1. Si: the Si(001) surface with 1 As, 2 B and 2 H added, structure d0fc21: PBEsol E − E_start -1.52 eV